First-principles data

When a complex of a carbon substitutional on oxygen and a hydrogen interstitial defect in bixbyite In2O3 (Ia-3) (charge 0, spin 1/2, about C1 symmetry, nucleus: In with 5 O at 2.12 to 2.22 Å, 1 H at 2.21 Å and 1 C at 2.48 Å, 2.48 Å from the atom with the most spin) is calculated with DD-PBE0 on HSE06 geometries (remark: this charge is never the stable one), the ¹¹⁵In nuclear quadrupole coupling constant is 199 MHz and the Voronoi spin population of the atom is 0.028 electrons.